DFT results

- In3Al2N2As3 [Imm2]: DFT-r2SCAN average volume per atom 20.3 A^3/atom
- BaSrBi2O6 [Cm]: MACE-MPA-0 (machine-learned potential) formation energy per atom -1.98 eV atom⁻¹
- tetragonal Pd₂InSn [P4/mmm, #123]: DFT-PBEsol DOS within ~0.2 eV of EF 0.351 states/eV per atom
- monoclinic C₄H₈N₂O₄ [C2/m, #12]: HSE06+D3 largest N–ligand distance in the first coordination shell 1.033 Å
- tetragonal TiPt₂Al [P4/mmm, #123], ε_biax = -2% in the (001) plane: rev-vdW-DF2 average volume per atom 14.6 A^3/atom
- tetragonal U₄Ir₄TlIn [P4/m, #83], under biaxial strain of +2.25% in the (001) plane, other dimensions fixed: DFT-r2SCAN calculated bandgap energy 0.00 eV
- cubic CsVN₂ [Fd-3m, #227]: DFT-r2SCAN average volume per atom 18.1 A^3/atom
- cubic Cu₇Cd [Fm-3m, #225]: LAK DOS within ~0.2 eV of EF 0.297 states/eV per atom
- monoclinic C₈H₂₀AsLiO₄ [C2/c, #15]: LDA+SOC net spin moment 0.06 μB/atom
- rhombohedral PbSn₄S₅ [R-3m, #166]: DFT-HSE06 calculated bandgap energy 0.00 eV
- rhombohedral Ga₂B₂N₃Sb [R3m, #160]: PET-OMAD-S (machine-learned potential) softest optical mode frequency at q = 0 (negative if unstable) 47.39 cm⁻¹
- Sr2Ca2SbBiSe [I4mm]: DFT-HSE06 ρ 4.460 g/cm^3, nearest-neighbor distance averaged over all atoms 2.980 Å, lattice parameter a 5.342 Å, lattice constant c 17.36 Å, average distance from the Sr site to its first coordination shell 3.743 Å
- orthorhombic PInO₃ [Pnma, #62]: DFT-PBEsol mh* (harmonic average over directions) 1.818 m_0, GH 52.32 GPa, Hill-averaged Young's modulus 134.8 GPa, Voigt-Reuss-Hill Poisson ratio ν_VRH 0.288, longitudinal sound velocity vl (polycrystalline) 5.741 km/s
- triclinic C₁₆H₁₂N₂O₈PtS₄ [P-1, #2], P = 8 GPa: rVV10 (remark: doubtful) mh* (harmonic average over directions) 4.857 m_0
- Cu4ZrSnS6 [Cm]: DFT-r2SCAN average volume per atom 19.9 A^3/atom
- monoclinic Cr₂TiTe₂Se₂ [Cm, #8], -0.5% strain applied along the [100] axis: SOGGA11 DOS within ~0.2 eV of EF 0.616 states/eV per atom, spin polarization near EF 38.88 %, largest atomic spin magnetic moment 3.090 Bohr magnetons
- V3Mo2Cr4 [P-3m1], +4.5% shear strain between [1-100] and [11-20]: DFT-PBEsol DOS within ~0.2 eV of EF 0.572 states/eV per atom, strain energy 7.400 meV atom⁻¹, shear stress component 4.296 GPa
- orthorhombic FeNi₂B [Pnma, #62]: DFT (LDA) calculated bandgap energy 0.00 eV
- orthorhombic silver zinc tin sulfide [Aem2, #39]: MACE-MPA-0 (machine-learned potential) GH 14.36 GPa, Hill-averaged Young's modulus 39.33 GPa, highest zone-center phonon frequency of the computed cell 333.5 cm⁻¹, E − E(I-42m ordering) -0.236 meV atom⁻¹, Voigt-Reuss-Hill Poisson ratio ν_VRH 0.370, longitudinal sound velocity vl (polycrystalline) 3.876 km/s
- tetragonal Sr₂ZrO₂Te₂ [I4/mmm, #139]: DFT-r2SCAN formation energy per atom -2.55 eV atom⁻¹
- YPd5Se [P4/mmm]: DFT-r2SCAN reflectance at 589 nm 51.31 %, refractive index n (λ = 589 nm) 2.889, extinction coefficient κ (λ = 589 nm) 2.934, refractive index n (λ = 193 nm) 1.235, extinction coefficient κ (λ = 193 nm) 1.739
- monoclinic Ni₃Pd₂Al [C2/m, #12]: TASK DOS within ~0.2 eV of EF 0.989 states/eV per atom
- α-carbon tetrafluoride, P = 2 GPa: HSE06+D3 calculated min. direct gap 12.36 eV
- cubic SrZrIrAl [F-43m, #216]: WC Voigt-Reuss-Hill Poisson ratio ν_VRH 0.399, longitudinal sound velocity vl (polycrystalline) 4.120 km/s, transverse sound velocity vt of the polycrystalline aggregate 1.688 km/s, Debye temperature ΘD from the average sound velocity 212.9 K
- SiO2 [P6322], -1% uniaxial strain along [1-100]: HSE06+BSE EB of the lowest-lying direct exciton 1.347 eV, refractive index n at 589 nm with electron-hole interaction 1.517 [experiment: unstrained SiO2 (amorphous, fused quartz): refractive index 1.46 (visible); unstrained SiO2 (α-quartz, P3121): exciton binding energy 0.6 eV (single crystal, approximate, absorption edge minus first exciton peak)]
- tetragonal TiMo₂Al₂ [P4/mbm, #127], ε_biax = -1.2% in the (110) plane: PET-OMat-S (machine-learned potential) strain energy 4.873 meV atom⁻¹, ⟨σ∥⟩ (tension positive) -4.193 GPa
- trigonal Fe₃Al₂Si [P-3m1, #164]: PBEsol+SOC DOS within ~0.2 eV of EF 0.914 states/eV per atom, largest atomic spin magnetic moment 0.365 Bohr magnetons, max. abs. orbital moment on a single atom 0.019 Bohr magnetons
- monoclinic Co₃PdNi₂ [P2/m, #10]: optB88-vdW+SOC DOS within ~0.2 eV of EF 1.149 states/eV per atom, largest atomic spin magnetic moment 1.726 Bohr magnetons, max. abs. orbital moment on a single atom 0.084 Bohr magnetons
- tetragonal VPd₅Si [P4/mmm, #123]: DFT-PBEsol average volume per atom 14.5 A^3/atom
- tetragonal BaSr₂AlO₄F [I4/mcm, #140], ε_biax = -1.6% in the (110) plane: DFT-r2SCAN average volume per atom 14.5 A^3/atom
- Sb4Se3 [R-3m]: DFT (LDA) calculated bandgap energy 0.00 eV
- HfZrTaTe6 [Cm]: vdW-DF-C09 DOS within ~0.2 eV of EF 0.465 states/eV per atom